First-principles data

When the reaction [C6H5N]H* + Ru(EtCp)2 → [C6H5N]Ru(EtCp)* + EtCpH (Ru(EtCp)2 = bis(ethylcyclopentadienyl)ruthenium) at a full inhibitor layer of aniline (bound by aniline → C6H6N* + H*; 1.4 per nm²), less one molecule per cell, on dried amorphous SiO₂ surface exposing strained Si sites (free OH density 1.4 nm⁻²) (1.45 nm² of surface per supercell) is calculated with rev-vdW-DF2//r2SCAN+rVV10 (remark: not checked against measurements; crowded by its periodic images; one patch of a glass that a learned potential made; the slab has a lower form), the activation barrier relative to the adsorbed state is 2.82 eV.
We ran r2SCAN+rVV10 on the reaction O-H* + Hf(NMe2)4 → O-Hf(NMe2)3* + HNMe2 (Hf(NMe2)4 = tetrakis(dimethylamido)hafnium) at a full inhibitor layer of (3-aminopropyl)triethoxysilane (bound by APTES + H* → SiC7H18NO2* + C2H6O; 1.7 per nm²) on amorphous HfO₂ surface with an OH density of 6.7 nm⁻² (1.19 nm² of surface per supercell) (remark: not checked against measurements; one patch of a glass that a learned potential made) and found that its adsorbed-product state energy with respect to the isolated reactants is -0.05 eV.
When the reaction [C4H9S]* + Mo(CO)6 → [C4H9S]Mo(CO)5* + CO at a full inhibitor layer of butanethiol (bound by BuSH → C4H9S* + ½ H2; 5.6 per nm²), less one molecule per cell, on bare TiN(100) surface (1.78 nm² of surface per supercell) is calculated with r2SCAN+rVV10 (remark: not checked against measurements; the reference layer relaxed to a lower form), the adsorbed-product state energy with respect to the isolated reactants is 1.17 eV and the reaction energy from the separated reactants to the separated products is 0.97 eV.
We ran rev-vdW-DF2//r2SCAN+rVV10 on the reaction Hf(NMe2)4 → C8H23HfN4* + H* (by C-H scission; Hf(NMe2)4 = tetrakis(dimethylamido)hafnium) at a full inhibitor layer of butanethiol (bound by BuSH → C4H9S* + ½ H2; 6.1 per nm²), less one molecule per cell, on clean W(110) surface (1.48 nm² of surface per supercell) (remark: not checked against measurements; a higher saddle may lie on the way; an unconfirmed saddle; the reference layer relaxed to a lower form) and found that its energy of the transition state with respect to the separated reactants is 2.52 eV, its activation barrier relative to the adsorbed state is 3.09 eV and its increase in TS energy caused by the inhibitor, relative to the uninhibited surface, each at its best site is 5.56 eV.
We ran transition-state theory on rev-vdW-DF2//r2SCAN+rVV10 on the reaction Hf(NMe2)4 → Hf(NMe2)3* + NMe2* (Hf(NMe2)4 = tetrakis(dimethylamido)hafnium) at a full inhibitor layer of 1-hexene (bound by BuCHCH2 → C6H11* + ½ H2; 4.4 per nm²), less one molecule per cell, on clean Ru(0001) surface (A = 1.57 nm², P = 10 Pa) (remark: not checked against measurements; a structure isn't fully relaxed; from a constrained structure, not a true saddle; the final products' energy is unknown; the inhibitors move aside, over an unknown barrier; with estimated vibrations) and found that its common logarithm of the net per-site reaction rate in s⁻¹ at 150 °C, competition from other reactions ignored is -28.8, its common logarithm of the net per-site reaction rate in s⁻¹ at 250 °C, competition from other reactions ignored is -24.6 and its common logarithm of the net per-site reaction rate in s⁻¹ at 350 °C, competition from other reactions ignored is -21.7.